DFT results

r²SCAN+rVV10 predicts that SnReSe4 (space group P-6m2) (+2.4% shear strain between [11-20] and [1-100]) has a density of states within about 0.2 eV of the Fermi energy of 0.448 states/eV per atom.

r²SCAN predicts that RuNiAl4 (space group R-3m) has a density of states within about 0.2 eV of the Fermi energy of 0.525 states/eV per atom.

r²SCAN predicts that Zr2CN (space group P4/mmm) has a density of states within about 0.2 eV of the Fermi energy of 0.236 states/eV per atom and a ⟨vF⟩ of 8.564 10⁵ m/s.

rev-vdW-DF2 predicts that TaWSi4 (space group C2/m) has a density of states within about 0.2 eV of the Fermi energy of 0.238 states/eV per atom.

r²SCAN gives TiMoN2 (space group P-6m2) (-3% biaxial strain in the (10-10) plane) a density of states within about 0.2 eV of the Fermi energy of 0.337 states/eV per atom and a ⟨vF⟩ of 2.422 10⁵ m/s.

PBE predicts that LaTiO2S (space group P4/mmm) (at 8 GPa) has a density of states within about 0.2 eV of the Fermi energy of 0.366 states/eV per atom.

PBE predicts that Fe2Ni (space group I4/mmm) has a density of states within about 0.2 eV of the Fermi energy of 0.802 states/eV per atom, a ⟨vF⟩ of 3.605 10⁵ m/s, a spin polarisation in the vicinity of the Fermi level of -36.65 % and a max. atomic spin moment ms of 2.553 μ_B.

PBE gives TiMoC (space group I-4m2) (-0.5% biaxial strain in the (001) plane) a density of states within about 0.2 eV of the Fermi energy of 0.604 states/eV per atom, an E_strained − E_unstrained of 0.986 meV atom⁻¹ and a mean biaxial stress (tension positive) of -2.215 GPa.

PBE predicts that TaNbS2Se2 (space group P3m1) has a density of states within about 0.2 eV of the Fermi energy of 0.859 states/eV per atom.

PW91 predicts that InTe2 (space group P-3m1) (-1% biaxial strain in the (001) plane) has a density of states within about 0.2 eV of the Fermi energy of 0.611 states/eV per atom, an E_strained − E_unstrained of 1.329 meV atom⁻¹ and a mean biaxial stress (tension positive) of -0.592 GPa.

PBE predicts that vanadium dioxide(R) has a density of states within about 0.2 eV of the Fermi energy of 0.514 states/eV per atom, a spin polarisation in the vicinity of the Fermi level of 98.02 % and a max. atomic spin moment ms of 1.035 μ_B.

WC predicts that B2 MgAu (space group Pm-3m) has a density of states within about 0.2 eV of the Fermi energy of 0.281 states/eV per atom, a ⟨vF⟩ of 13.44 10⁵ m/s, an isotropically averaged Drude plasma energy of 8.849 eV and a direction-averaged resistivity scaling figure of merit (ρ0λ) of 8.681 10⁻¹⁶ Ω m².

PBE gives ordered Si0.5Ge0.25Sn0.25 (space group P3m1) (-1.6% uniaxial strain along [11-20]) a density of states within about 0.2 eV of the Fermi energy of 0.058 states/eV per atom, an E_strained − E_unstrained of 2.235 meV atom⁻¹ and an axial stress under uniaxial loading (tensile positive) of -1.756 GPa.

PBE predicts that PdInSn (space group Amm2) (on the lattice of CuInSn) (remark: doubtful) has a density of states within about 0.2 eV of the Fermi energy of 0.493 states/eV per atom.

AM05+SOC predicts that NiRu (space group P4/mmm) has a density of states within about 0.2 eV of the Fermi energy of 1.361 states/eV per atom.

PBEsol gives YVCoCu (space group Amm2) a density of states within about 0.2 eV of the Fermi energy of 0.748 states/eV per atom and a ⟨vF⟩ of 1.799 10⁵ m/s.

rSCAN gives ZrOs (space group Pm-3m) a density of states within about 0.2 eV of the Fermi energy of 0.176 states/eV per atom and a ⟨vF⟩ of 9.627 10⁵ m/s.

rev-vdW-DF2 predicts that SnMoSe4 (space group P-6m2) has a density of states within about 0.2 eV of the Fermi energy of 0.328 states/eV per atom.

PBE+D3(BJ) predicts that AlB3N3As (space group P3m1) has a density of states within about 0.2 eV of the Fermi energy of 0.108 states/eV per atom.

rSCAN gives PtAuNi2Si2 (space group P3m1) a density of states within about 0.2 eV of the Fermi energy of 0.368 states/eV per atom.

r²SCAN+D3(BJ) gives AlNbAs2Cl2 (space group P2/m) (at 2 GPa) (remark: doubtful: the k-mesh, or the interpolation on it, may be too coarse) a density of states within about 0.2 eV of the Fermi energy of 0.435 states/eV per atom.

revTPSS predicts that TiNbRuAl (space group F-43m) (at 10 GPa) has a density of states within about 0.2 eV of the Fermi energy of 1.158 states/eV per atom and a ⟨vF⟩ of 2.671 10⁵ m/s.

PBE gives AuCu3InBi (space group P-6m2) a density of states within about 0.2 eV of the Fermi energy of 0.313 states/eV per atom.

PBE+U predicts that copper gallium disulfide (space group P3m1) (remark: doubtful) has a density of states within about 0.2 eV of the Fermi energy of 0.065 states/eV per atom.